Calculated properties

Compound & System & Theory & Remark & Log10 of the equilibrium fractional coverage by the intact molecule, ignoring reactions (250 °C) \\
\hline
clean (0001) facet of Ru & (tert-butylimido)tris(dimethylamido)tantalum adsorbed on a full inhibitor layer of butanethiol (bound by BuSH → C4H9S* + ½ H2; 5.7 per nm²), cell footprint 1.57 nm², gas pressure set to 10 Pa & transition-state theory on optB88-vdW//r²SCAN+rVV10 & not checked against measurements; with estimated vibrations & -7.4 \\